crystal, symmetry, method, frequency of ¹⁴N's highest NQR line [MHz]
NH4Li2Be2F7, Pnma, r²SCAN+rVV10, 0.166
LiZnSiPN4, I-4, r²SCAN+rVV10, 1.901